Relaxed structures from a DFT study of the recoil ejection of HfS from the surface of initially bare monoclinic HfO2(-111), then modified (O replaced by S: 3.1 per nm²); 1 Hf-S and 1 S-Hf bonds to the surface and whose Hf lies 1.48 Å below the highest atom

They can include metastable forms, forms that only their symmetry keeps from distorting, and reference structures, such as a clean host or a free molecule. Many lattices were held, and may come from another functional. Learned potentials proposed many of the starting structures, and made any amorphous part.

A slab (36 Hf, 68 O and 4 S atoms), relaxed in r2SCAN with the first 36 atoms held:
108
Lattice="11.8704 0 0 -4.9449 11.0328 0 0 0 23.4" pbc="T T F"
O 7.925 3.174 2
O 2.319 6.852 2
O -3.286 10.529 2
O 10.59 0.415 2.448
O 4.985 4.093 2.448
O -0.62 7.771 2.448
O 4.385 0.5 2.553
O -1.22 4.177 2.553
O 5.045 7.855 2.553
O 8.164 0.628 2.949
Hf 9.442 2.306 2.904
O 2.559 4.306 2.949
Hf 3.837 5.984 2.904
O -3.046 7.983 2.949
Hf -1.768 9.662 2.904
O 1.771 1.988 3.135
O 8.036 5.665 3.135
O 2.431 9.343 3.135
Hf 3.791 2.556 3.16
Hf -1.815 6.234 3.16
Hf 4.451 9.911 3.16
Hf 6.25 0.095 3.445
Hf 0.579 0.316 3.425
Hf 0.645 3.773 3.445
Hf 6.844 3.994 3.425
Hf 6.91 7.45 3.445
Hf 1.239 7.671 3.425
O 5.826 2.099 3.943
O 0.221 5.776 3.943
O 6.486 9.454 3.943
O -0.571 2.208 4.154
O 5.695 5.886 4.154
O 0.089 9.564 4.154
O 8.513 3.061 4.492
O 2.908 6.738 4.492
O -2.697 10.416 4.492
O 3.734 2.884 5.123
O -1.876 6.554 5.123
O 4.395 10.246 5.124
O 6.631 0.16 5.495
O 1.026 3.84 5.498
O 7.291 7.523 5.491
O 0.232 0.278 5.74
O 6.498 3.95 5.733
O 0.889 7.627 5.734
Hf 5.485 2.023 6.02
Hf -0.119 5.705 6.023
Hf 6.139 9.38 6.021
O 4.216 0.429 6.217
O 4.876 7.784 6.207
Hf -0.286 2.246 6.299
O -1.377 4.101 6.254
Hf 5.978 5.92 6.268
Hf 0.37 9.594 6.27
Hf 8.541 3.526 6.497
O 4.043 5.346 6.545
Hf 2.937 7.203 6.499
O -1.577 9.033 6.539
Hf -2.67 10.88 6.49
O 9.65 1.67 6.564
Hf 8.379 0.082 6.732
Hf 2.782 3.77 6.728
Hf -2.835 7.446 6.724
O 1.764 1.838 7.081
O 8.033 5.513 7.07
O 2.426 9.184 7.076
O 7.217 1.916 7.237
O 1.609 5.596 7.243
O -4.005 9.274 7.248
O 4.52 2.878 7.615
O -1.096 6.595 7.599
O 5.165 10.225 7.622
O 5.981 6.397 8.281
O 0.364 10.037 8.289
O -0.266 2.669 8.372
O 8.846 3.49 8.623
O 3.239 7.141 8.623
O -2.374 10.857 8.626
O 8.079 0.063 8.812
O 2.503 3.743 8.809
O -3.128 7.431 8.816
Hf 1.44 1.746 9.307
Hf 7.535 2.034 9.332
Hf 7.636 5.486 9.327
Hf 1.927 5.699 9.345
Hf 2.042 9.14 9.335
Hf -3.688 9.395 9.337
O 0.183 0.145 9.559
Hf 4.458 3.178 9.598
O 6.455 3.828 9.576
Hf -1.163 6.864 9.58
O 0.856 7.486 9.636
Hf 5.097 10.534 9.603
O 0.015 5.183 9.664
O 5.678 1.508 9.83
Hf -1.232 3.581 9.867
Hf 5.085 7.219 9.869
O 6.321 8.872 9.853
Hf -0.497 10.889 9.876
O 3.288 1.651 10.242
O -2.367 5.367 10.265
O 3.904 9.02 10.257
O 6.652 6.371 10.726
O 1.063 10.046 10.731
S 9.313 1.602 11.014
S 3.757 5.293 11.022
S -1.863 8.981 11.016
S 0.549 2.763 11.344
